Computed values

At the HSE06 level, orthorhombic Al5 In1 Mg2 in C222 shows a near-Fermi-level density of states (DOS, window half-width ≈ 0.4 eV) of 0.335 states/eV per atom, a highest phonon frequency at q = 0 for the cell used in the calculation of 285.0 cm-1 and a ΔH_mix relative to MgIn3 (I4/mmm) and MgAl3 (I4/mmm) of 37.62 meV atom⁻¹.
According to HSE06, Zr2VC in P-6m2 (on the lattice of Zr2TiC) has a near-Fermi-level density of states (DOS, window half-width ≈ 0.2 eV) of 0.646 states/eV per atom.
According to vdW-DF-C09, KLuPo2 in P63/mmc (remark: without LO-TO splitting) has a highest phonon wavenumber at q = 0 (without LO–TO splitting) of 156 cm-1.
According to HSE06, cubic Ba4 Po3 Te1 in Pm-3m has a V/N of 45.7 Å3/atom.